Calculated properties

Formula, System, Method, Remark, Result
a-InGaZnO (In:Ga:Zn = 2:1:1), "O atom (bonded to 2 In and 1 Ga; 3.27 Å from the defect) at interstitial H (charge -1; as H on metal; nearest metals In at 1.8 Å, Ga at 2.4 Å, In at 2.6 Å, In at 3.2 Å and Zn at 3.4 Å)", HSE06 on r2SCAN geometries, such values missed their lab check; a learned potential made the glass; usually not the lowest form at this charge; includes a lasting rearrangement of the glass, quadrupole coupling C_Q of ¹⁷O 5.84 MHz
AlCl on Mo(111), surface cell area 1.2 nm², optB88-vdW//rev-vdW-DF2, not checked against measurements, mean adsorption energy per adsorbate (negative if bound) (2.5 per nm²) -3.47 eV; mean adsorption energy per adsorbate (negative if bound) (3.3 per nm²) -3.49 eV; mean adsorption energy per adsorbate (negative if bound) (4.2 per nm²) -3.45 eV; mean adsorption energy per adsorbate (negative if bound) (5.0 per nm²) -3.38 eV; mean adsorption energy per adsorbate (negative if bound) (5.8 per nm²) -3.33 eV; mean adsorption energy per adsorbate (negative if bound) (7.5 per nm²) -3.17 eV